## TiZrPb2O6 (R3m), Fe on the Ti site
r2SCAN with HSE06 band edges results
remark: this method missed its lab check on levels
ZPL energy for electron capture by the +1 charge state: 2.88 eV
reorganization energy for electron capture by the q = +1 defect: 1.02 eV
mean phonon energy ħω for electron capture at q = +1: 73 meV
classical energy barrier to non-radiative electron capture by the defect in charge state +1: 0.85 eV
PL band width W(300 K) for electron capture by the +1 state: 0.68 eV